r2SCAN+rVV10 gives atomic N adsorbed on diamond(111), with one H on each top C atom (coverage of 1.14 × 10¹⁴ cm⁻²) (remark: at best metastable, as a reacted form is lower in r2SCAN+rVV10) a shortest adsorbate-surface N(ads)···H(surf) contact (non-bonded) of 2.62 Å.